DFT (r2SCAN) run on Mg8AgIn2 (space group #123) finished: volume = 22.4 A^3/atom